Computed values

At the r2SCAN+rVV10 level, the reaction Zr-O + H2O → Zr-OH + H-O of one molecule with one Zr-O bond in amorphous ZrSiO4 (at one 1.99 Å bond picked as typical, with the attacked Zr bonded to 8 O, and the leaving O to 1 Si and 1 Zr at an angle of 160° to the bond) (remark: barely checked against measurements; a learned potential made the glass; other bonds change too; probably about 0.2 eV too low, to judge by coupled cluster on molecules; the search is unsure in glasses with a metal; includes the molecule's move from another atom, where it may react more easily; the attacked bond doesn't fully break; a higher saddle may lie on the way) shows an energy barrier relative to the most stable pre-reaction complex at the bond of 2.50 eV.

At the rev-vdW-DF2//r2SCAN+rVV10 level, the reaction O-H* + O-Ru(C5H5)* → (O)2Ru* + CpH (later ligand exchange; following O-H* + RuCp2 → O-Ru(C5H5)* + CpH; the grafted Ru is bonded to one O and one OH of the surface) on amorphous SiO2 with 4.1 OH groups per square nanometer (1.45 nm² cell) (remark: not checked against measurements; one patch of a glass that a learned potential made) shows a best-site reaction energy, products separated of 3.78 eV.

According to harmonic transition-state theory on rev-vdW-DF2, the reaction IrF2* + H* → IrF* + HF* on the Ir(211) surface (remark: this method missed its lab check on barriers) has a 200 °C forward rate constant per site at unit coverages, log10(k/s⁻¹) of 6.5, a 300 °C forward rate constant per site at unit coverages, log10(k/s⁻¹) of 7.7, a 400 °C forward rate constant per site at unit coverages, log10(k/s⁻¹) of 8.5 and a log10(k_rev/s⁻¹) at 300 °C, per site at unit coverages of 7.0.

At the HSE06 on r2SCAN geometries level, an O atom (neighbours Ga at 2.00 Å (which has 5 O), In at 2.11 Å (4 O), Zn at 2.14 Å (4 O), In at 2.26 Å (5 O); 2.76 Å from the defect) at an O vacancy (charge +2; the missing O was bonded to 2 In, 1 Ga and 1 Zn; nearest metals Ga at 2.0 Å, Zn at 2.0 Å, In at 2.2 Å, In at 2.7 Å and In at 2.8 Å) in amorphous InGaZnO4 of low density (5.53 g/cm³) (remark: such values missed their lab check; a learned potential made the glass) shows a nuclear quadrupole coupling constant C_Q of ¹⁷O of 2.79 MHz and an electric field gradient asymmetry parameter of 0.36.

At the r2SCAN+rVV10 level, a surface O atom (bonded to H and 2 Hf; donating an H bond to O; 0.1 Å above the adsorbate-free surface's top heavy atom) beside reacted H2O (split into OH (on Hf) and H (on O)) on bare monoclinic HfO2(-111) (coverage 0.76 per nm²) (remark: other products may be lower) shows a bond distance R(O–H) of 0.99 angstrom, a smallest bond length d(O–Hf) of 2.13 angstrom, a max. O-Hf bond distance of 2.18 angstrom and a H-bond distance between its own H and the accepting O atom of 1.80 angstrom.

According to r2SCAN+rVV10, an N atom (bonded to 2 C and Hf, and to Ru of the surface; one of 3 alike) of intact adsorbed HfCp(NMe2)3 on adsorbate-free Ru (0001) facet (coverage 0.99 per nm²) has a bond distance R(N–C) of 1.46 angstrom, a bond distance R(N–Hf) of 2.17 angstrom, an adsorbate–surface N–Ru bond length of 2.20 angstrom and a height relative to the topmost heavy atom of the surface before adsorption of 2.3 angstrom.

At the hybrid DFT (HSE06) level, a defect pair of a monovacancy and a substitutional Ge impurity in Si-I (charge +1, spin 1/2, about Cs symmetry, nucleus: Si with 4 Si at 2.36 Å, 5.92 Å from the atom with the most spin) (remark: sensitive to the k-mesh) shows a Voronoi atomic spin population ρ of 0.016 electrons, an atomic s spin population ρs (PAW sphere) of 0.001 electrons and an integrated p spin density inside the atomic PAW sphere of 0.006 electrons.

At the harmonic transition-state theory on RPBE//rev-vdW-DF2 level, the reaction Ni(acac)* + H* → Ni* + Hacac* on Si-terminated NiSi2(111) (Hacac: acetylacetone (enol), acac: acetylacetonate) (remark: the barrier may be far too high, as the path may not begin at the reactant's lowest pose; only an estimate, as no saddle converged) shows a 200 °C forward rate constant per site at unit coverages, log10(k/s⁻¹) of 2.2, a 300 °C forward rate constant per site at unit coverages, log10(k/s⁻¹) of 4.5, a 400 °C forward rate constant per site at unit coverages, log10(k/s⁻¹) of 6.0 and a log10(k_rev/s⁻¹) at 300 °C, per site at unit coverages of 8.8.

At the r2SCAN+rVV10 level, the reaction CH3O3S* + H2O → MeSO3H + OH* at a full inhibitor layer of methanesulfonic acid (bound by MeSO3H + NH2* → CH3SO3* + NH3; 3.4 per nm²) on a-Si3N4 with 4.3 NH2/nm² and 4.3 NH/nm² (1.16 nm² cell) (remark: this method missed its lab check on layers' densities and losses; its edge-sharing tetrahedra may be unusually reactive; one patch of a glass that a learned potential made; the slab has a lower form) shows an activation energy from the adsorbed state of 1.68 eV, a ΔE‡ relative to the separated reactants of 1.06 eV, a reaction energy before product desorption, relative to the separated reactants of -0.54 eV, a reaction energy from the separated reactants to the separated products of 0.71 eV, a reaction energy including product desorption, relative to the separated reactants, with the surface annealed of 0.56 eV and a gaseous product desorption energy of 1.25 eV.